Computed values

crystal  space group  system  functional  remark  result
Bi-substituted Pbca Hf0.5Zr0.5O2 (antipolar orthorhombic), Bi/(all cations) = 12.5%, compensating O vacancy site fraction = 3.12%  -  stress-free, one quasi-random Hf14Zr14Bi4O62 cell  r²SCAN  not checked against measurements  shortest pseudocubic lattice parameter 5.081 Å; length of the middle pseudocubic axis 5.155 Å; longest pseudocubic lattice parameter 5.290 Å
ZnCl2 + AlH(CH3)2 → ZnHCl + Al(CH3)2Cl (gas-phase ligand exchange)  -  -  collision theory for hard spheres 5 Å across  not checked against measurements; no saddle was found, and the real rate may be far lower  base-10 logarithm of an upper limit to the limiting high-pressure rate constant k∞ in cm³ molecule⁻¹ s⁻¹ at 100 °C -9.5; base-10 logarithm of an upper limit to the limiting high-pressure rate constant k∞ in cm³ molecule⁻¹ s⁻¹ at 200 °C -9.4; base-10 logarithm of an upper limit to the limiting high-pressure rate constant k∞ in cm³ molecule⁻¹ s⁻¹ at 300 °C -9.4; base-10 logarithm of an upper limit to the limiting high-pressure rate constant k∞ in cm³ molecule⁻¹ s⁻¹ at 400 °C -9.3
(Sr, Sn)-codoped w-GaN with Sr on 12.5% and Sn on 12.5% of cation sites  -  stress-free, one quasi-random Ga36Sr6Sn6N48 cell  r²SCAN+rVV10  -  mean net Bader charge of Ga 1.64 e; mean net Bader charge of Sn 2.00 e; mean net Bader charge of Sr 1.44 e; mean net Bader charge of N -1.66 e
otherwise clean InP(110)  -  reaction Ga(CH3)2* → GaCH3* + CH3(g) (desorption of a radical) at a surface P atom, 1.47 nm² cell  r²SCAN+rVV10  not checked against measurements; includes a rearrangement of the surface  desorption energy 2.80 eV
alpha-Al2O3  R-3c  interstitial Au, charge +1, atom: Au with 4 O at 2.03 to 2.61 Å, part of the defect  HSE06 ΔSCF on r²SCAN geometries  such values missed their lab check, which had only other elements; the frozen core may make Au's shifts too large  Au 4f binding energy minus that of gold substituting for aluminum in charge state -2 1.30 eV
tetragonal (P42/nmc) ZrO2:La,F with La at a cation-site fraction of 3.12% and F at an anion-site fraction of 1.56%  -  stress-free, one quasi-random Zr31LaO63F cell  GGA-PBEsol  not checked against measurements  shortest pseudocubic lattice parameter 5.090 Å; length of the middle pseudocubic axis 5.092 Å; longest pseudocubic lattice parameter 5.199 Å
La on Si's site in a stack of amorphous SiO2 between TiN(001) electrodes with 1.7 more O per nm²  -  2.9 Å from the electrode's outer plane at interface 1, at a site bonded to 1 N + 3 O, 8.6×10¹³ per cm²  HSE  one site in one model; the defect moves or rebonds away from this site; another form of the defect shifts it differently; only its sign was checked against measurements  shift of the metal/oxide barrier for electrons (positive toward higher effective work function) -0.34 eV
orthorhombic Sb2Se3  Pnma  C on Sb's site, on the 4c site with 5 Se neighbours at a mean 2.84 Å  r²SCAN+rVV10 with HSE06 band edges  this method missed its lab check  (+1/0) thermodynamic transition level above the valence band edge 0.96 eV; (+1/0) thermodynamic transition level below the conduction band edge 0.45 eV; (0/-1) thermodynamic transition level above the valence band edge 1.27 eV; (0/-1) thermodynamic transition level below the conduction band edge 0.14 eV
amorphous-phase In2O3  -  O atom (neighbours In at 2.11 Å (which has 5 O), In at 2.13 Å (6 O), In at 2.16 Å (6 O), In at 2.44 Å (5 O)), defect-free, quenched sample 4  r²SCAN  not checked against measurements; a learned potential made the glass  O 1s binding energy shift in the initial-state approximation, relative to the O mean in the pristine film 0.10 eV
free-standing (211) slab of antipolar orthorhombic (Pbca) Hf0.5Zr0.5O2 with 5 cation layers  -  indexed on a 10.0 × 5.2 × 5.1 Å cell, Hf and Zr in alternate planes, with 4 H2O taken up on each face per 90 Å² cell  r²SCAN+rVV10  not checked against measurements; sensitive to the arrangement of H  distance between cation planes 1 and 2, counting from the side with the higher vacuum potential 2.962 Å; distance between cation planes 2 and 3, counting from the side with the higher vacuum potential 2.948 Å; distance between cation planes 3 and 4, counting from the side with the higher vacuum potential 2.950 Å; distance between cation planes 4 and 5, counting from the side with the higher vacuum potential 2.938 Å
β-Si3N4(0001) slab capped with 6.0 OH/nm² and 6.0 NH/nm²  -  etch step (*N)SiF3 + HF(g) → *NH + SiF4(g) (HF breaking the last Si-N back bond; once the site has reacted with 2 HF), 1.50 nm² cell  r²SCAN+rVV10  the reference surface relaxed to a lower form; the surface is metastable, as it has a lower form  zero-point energy term ΔZPE in the reaction barrier from the adsorbed state -0.01 eV; ZPE(TS) − ZPE(separated reactants) 0.08 eV; change in zero-point energy upon adsorption, before reaction 0.08 eV; ZPE correction to the reaction energy (separated reactants → separated products) 0.08 eV
D022 niobium trialuminide  -  D022 structure  r²SCAN + Boltzmann transport  this method missed its lab check  ρph along the a axis at 373 K 31.6 μΩ·cm; phonon-limited electrical resistivity along c at 373 K 24.8 μΩ·cm; directionally averaged electron-phonon resistivity at 373 K 28.9 μΩ·cm
am-InGaZnO4 with a surface OH concentration of 6.9 per nm²  -  Cl atom (in Cl5Si2; bonded to Si; one of 5 alike) of the adsorbed product of the step O-H* + Si2Cl6 → O-Si(SiCl3)Cl2* + HCl (SiCl3 = trichlorosilyl), coverage 0.86 per nm²  HSE06 ΔSCF on r²SCAN+rVV10 geometries  not checked against measurements; one small patch, and a learned potential made the glass; the surface is metastable, as it has a lower form; the product may have lower forms  Cl 2p3/2 core-level shift with respect to Si-bound Cl in gaseous Si2Cl6 -1.31 eV
Si(001)-(2×1):H surface (termination intact outside the sites involved)  -  band of the symmetric Si-B stretch of BH2 bonded to two Si (mixed with the motion of the slab's own bonds; one mode per cell) at the reacting site after the step B2H6(g) → BH3* + BH3(g) (at the two atoms of one dimer (bare Si and bare Si)), 2.4 nm² cell  rev-vdW-DF2  not checked against measurements; the product may have lower forms  per-cell infrared absorption intensity for light polarized normal to the surface 0.3 km/mol
non-polar orthorhombic (Pbcn) Hf0.5Zr0.5O2 with Al on 12.5% of the cation sites and Ta on 12.5% of the cation sites  -  stress-free, one quasi-random Hf12Zr12Al4Ta4O64 cell  r²SCAN+rVV10  -  effective coordination of Ta atoms 5.7; mean interatomic distance from Ta to its bonded neighbors 1.983 Å; effective coordination of O atoms 2.8; mean interatomic distance from O to its bonded neighbors 2.046 Å
O2 on Se's site in free-standing monolayer 2H-WSe2  -  -  HSE  -  equilibrium charge state at midgap 0.00 e; lone stable charge state 0.00 e
the reaction (CH3)3CNH2* → CH3C(CH2)(CH3)NH2* + H* on W(110)  -  -  harmonic transition-state theory on optB88-vdW//rev-vdW-DF2  the same calculation in rev-vdW-DF2 missed its lab check on barriers  decadic logarithm of the forward rate coefficient in s⁻¹ at 200 °C 6.3; decadic logarithm of the forward rate coefficient in s⁻¹ at 300 °C 7.3; decadic logarithm of the forward rate coefficient in s⁻¹ at 400 °C 8.1; log10 kb (s⁻¹ per site, unit coverages) at 300 °C 2.5; log10 of the reaction probability per gas-surface collision at 300 °C 0.0
cubic boron nitride (BN)  F-43m  γ-line for a rigid shift of 1/6[11-2] on the (111) plane, in the glide set  r²SCAN  not checked against measurements  unstable stacking-fault energy, relaxed only along the normal 3567 mJ/m²; u_max/u_slip on the γ-line, with relaxation only perpendicular to the slip plane 0.5; maximum restoring stress, relaxation along the plane normal only 78.72 GPa; γ-surface energy at the full slip vector, atoms relaxed only perpendicular to the slip plane 208 mJ/m²
reaction RhCp(CO)2* → Rh(cyclo[CCHCHCHCH])(CO)2* + H* on Rh(111) precovered with 10.2 O per nm²  -  1.57 nm² cell  harmonic transition-state theory on r²SCAN+rVV10//rev-vdW-DF2  the same calculation in rev-vdW-DF2 missed its lab check on clean surfaces' barriers; the slab's lower magnetic state isn't used; may be too fast, as any rise to the separated fragments isn't counted  decadic logarithm of the forward rate coefficient in s⁻¹ at 200 °C -1.9; decadic logarithm of the forward rate coefficient in s⁻¹ at 300 °C 0.7; decadic logarithm of the forward rate coefficient in s⁻¹ at 400 °C 2.5; log10 of the reactive sticking coefficient at 300 °C, neglecting site blocking by the layer 0.0
HCOOH/C54-TiSi2(001) adsorption system with a bare substrate  -  coverage 0.64 per nm², intact  rev-vdW-DF2  the thin slab distorts; the surface is metastable, as it has a lower form  shortest bond length between an O atom of the adsorbate and an Ti atom of the surface 2.19 Å
reaction iPr-dad* → CH3CH(CH3)NCHCH* + CH3CH(CH3)N* on Si-terminated NiSi2(111)  -  iPr-dad: 1,4-diisopropyl-1,4-diazabutadiene  optB88-vdW//rev-vdW-DF2  the same calculation in rev-vdW-DF2 missed its lab check  barrier height from the adsorbed reactant to the transition state 1.46 eV; ETS − E(gas-phase reactant) -1.38 eV
gas-phase reaction Al(CH3CH(CH3)O)(CH3)2 + cyclo[CH2SiH2CH2SiH2] → Al(CH2SiH2CH2SiH2OCH(CH3)2)(CH3)2  -  second reactant: a molecular model of a carbosilane ring of two Si; surface modeled: a low-k organosilicate  ωB97M-V//ωB97X-D3(BJ)  another of the model's groups binds in the highest saddle, which may lie too low  Eckart-barrier tunneling enhancement factor at the highest saddle point at 100 °C 1; Eckart-barrier tunneling enhancement factor at the highest saddle point at 200 °C 1; Eckart-barrier tunneling enhancement factor at the highest saddle point at 300 °C 1; Eckart-barrier tunneling enhancement factor at the highest saddle point at 400 °C 1
In-Ga-O in the amorphous phase (In:Ga at. ratio 2:1)  -  14 O atoms (those within 4 Å of the defect) at an O vacancy (charge 0; the missing O was bonded to 2 In and 1 Ga; nearest metals In at 1.5 Å, In at 1.8 Å, Ga at 1.9 Å, Ga at 3.5 Å and In at 3.6 Å)  r²SCAN  not checked against measurements; a learned potential made the glass  average defect-induced change in the initial-state O 1s binding energy of the same atoms 0.02 eV
gas-phase dissociative ionization e⁻ + Rh(allyl)(CO) → Rh(allyl) + CO⁺ + 2 e⁻  -  -  r²SCAN-D4//ωB97X-D3(BJ)  not checked against measurements  0 K thermochemical threshold energy 16.17 eV
Si–Si bond scission in SiH3-SiH3 (Si cluster model) by aqueous H2F3⁻  -  3 further explicit waters, etchant at 1 mol/L, associative path  PBE0-D3(BJ)/SMD//B3LYP-D4  this method missed its lab check; the change with temperature is unreliable  common logarithm of the transition-state theory (TST) rate per bond per second in 1 molar etchant at 80 °C -2.6
hexagonal cobalt metal (Co)  P63/mmc  O–vacancy complex, ferromagnetic, O next to 5 Co  RPBE  rough, from a coarse k-mesh  trace of the relaxation volume tensor 4.0 Å^3
gas-phase reaction SiH3I → SiH2 + HI  -  -  optB88-vdW//PBE0-D3(BJ)  not checked against measurements  ΔH_298K of reaction 294.1 kJ mol⁻¹
AlMe2Cl adsorbed on bare amorphous HfO2  -  coverage 0.84 per nm², intact  ωB97M-V//r²SCAN+rVV10  not checked against measurements; one small patch, and a learned potential made the glass  binding energy relative to ½ (Me2AlCl)2 in the gas phase (negative = more stable than the free molecule) -2.67 eV
polar dissociation of an isolated MoF5(NH2) molecule to MoF4(NH2)⁺ and F⁻ by electron impact  -  -  PBE0-D3(BJ)//ωB97X-D3(BJ)  not checked against measurements  0 K thermochemical threshold energy 9.31 eV
the aqueous cleavage of the Si-O bond of SiH(OSiH3)2-OSiH3 (a cluster model of hydrogen silsesquioxane) by F⁻  -  3 further explicit waters, etchant at 1 mol/L, associative path  ωB97M-V/SMD//B3LYP-D4  this method missed its lab check  gas-phase electronic term ΔE‡_gas of the Gibbs energy of activation at 25 °C -84.5 kJ mol⁻¹; solvation part of ΔG_act (continuum model, T = 25 °C) 72.4 kJ mol⁻¹; ΔZPE‡ at 25 °C 13.1 kJ mol⁻¹; finite-temperature enthalpy correction to the Gibbs free energy barrier (without ZPVE) at 25 °C -5.9 kJ mol⁻¹; entropy term (-TΔS) of the free energy barrier at 25 °C 72.2 kJ mol⁻¹
B-tantalum(V) oxide  -  Si at the O position, on the 4e site with 2 Ta neighbours at a mean 1.91 Å  HSE  -  shortest Si–O bond length, q = +6 1.74 Å; Si dopant offset from the lattice site at q = +6 1.96 Å; shortest Si–O bond length, q = +2 1.69 Å; Si dopant offset from the lattice site at q = +2 1.96 Å; shortest Si–O bond length, q = +1 1.69 Å; Si dopant offset from the lattice site at q = +1 1.96 Å
interstitial H atom in the subsurface layers of the Al/Sc-terminated Al3Sc(111) slab  -  1.1 H atoms/nm², most stable site up to 2.15 Å deep  RPBE on rescaled rev-vdW-DF2 geometries  the same calculation in rev-vdW-DF2 missed its lab check on pure metals  incorporation energy of H with μ_H = ½ E(H2) (gas-phase molecule, negative if exothermic) 0.36 eV; energy relative to the adsorbed state H* 0.66 eV